Computed values

formula & space group & system & method & remark & result \\
\hline
4H-CSi & - & magnesium-gallium pair (MgSi–GaSi), 4H polytype, charge -1, spin 1, on the hexagonal site of Si and the quasi-cubic site of Si, about C1 symmetry, nucleus: Mg with 4 C at 2.06 to 2.16 Å, part of the defect, 2.11 Å from the atom with the most spin & r2SCAN on HSE06 geometries & the ground state is unsure; the isotropic part lacks core polarization & isotropic part of the ²⁵Mg hyperfine tensor 3.09 MHz; anisotropic ²⁵Mg hyperfine coupling constant b (A∥ = a + 2b) 1.69 MHz \\
MgO & Fm-3m & magnesium-site niobium (NbMg), charge state 0, 3 unpaired spins & HSE06 (partly with r2SCAN force constants) + T-matrix & not checked against measurements; leaves out scattering by the defect's spin or reorientation & lowest phonon scattering resonance frequency (sharp or broad) from phase-shift analysis 6.3 THz \\
ZnF2(110) & - & reaction Zn(tfac)* + F* + Htfac(g) → Zn(tfac)2* + HF(g) (tfac = trifluoroacetylacetonate) at a top Zn atom (originally bonded to 5 F), 1.65 nm² cell & ωB97M-V//r2SCAN+rVV10 & not checked against measurements; a state may be metastable & reaction energy of the ligand's uptake 0.13 eV \\
a shorted capacitor of tetragonal (P4mm) PbZr0.5Ti0.5O3 (001) between Pt(001) electrodes & - & 16 cation planes thick, ending in (Zr,Ti)O2 below and PbO above, ordered alloy, fcc Pt strained to fit the film, abrupt single-domain model, polarized toward the top interface, at the interface that the polarization points away from & r2SCAN+rVV10 & not checked against measurements & N$_{contacts}$/A for Ti(film)–Pt(electrode) 12.6 per nm²; d$_{min}$(Ti_film–Pt_electrode) 3.14 Å; average Ti–Pt contact length (Ti in the film, Pt in the electrode) 3.15 Å \\
amorphous Ga-Zn-O with Ga:Zn = 5:1 & - & O atom (bonded to 3 Ga; 3.50 Å from the defect) at interstitial H (charge +1; as a hydroxyl; nearest metals Ga at 2.4 Å, Zn at 2.6 Å, Ga at 2.6 Å, Zn at 3.1 Å and Ga at 3.1 Å) & HSE06 on r2SCAN geometries & such values missed their lab check; a learned potential made the glass; includes a lasting rearrangement of the glass & ¹⁷O C_Q 6.04 MHz \\
Ti & P63/mmc & Rh migration by the vacancy mechanism, on Ti's site, paired with a vacancy of Ti & optB86b-vdW on r2SCAN geometries & the same calculation in r2SCAN missed its lab check on differences between solutes; a lower path may be missing & activation energy for diffusion including vacancy formation, thermal equilibrium vacancies 2.65 eV; E$_a$ for diffusion at constant c$_v$ 0.47 eV \\
GaN(10-10), with one NH2 on each top Ga and one H on each top N & - & band of the Hf-Cl stretch of Cl bonded to Hf (one mode per cell) at the reacting site after the step N-H* + HfCl4 → N-HfCl3* + HCl, 1.0 nm² cell & GGA-PBEsol & the product may have lower forms & ⟨d⟩ of the stretching bonds 2.338 Å \\
amorphous InGaZnO4 (cooled at 3 K/ps) & - & O atom (bonded to 2 Ga and 1 Zn; 3.31 Å from the defect) at interstitial H (charge +1; as a hydroxyl; nearest metals In at 2.6 Å, In at 2.6 Å, In at 2.6 Å, Zn at 2.7 Å and Zn at 3.0 Å) & r²SCAN & not checked against measurements; a learned potential made the glass; without the cell's charged background, about 0.2 eV higher per unit of positive charge; with the core hole its sign may differ & initial-state contribution to the O 1s binding energy shift from the average over O atoms in the defect-free film -0.02 eV; O 1s binding energy shift in the initial-state approximation, relative to the same atom without the defect 0.09 eV \\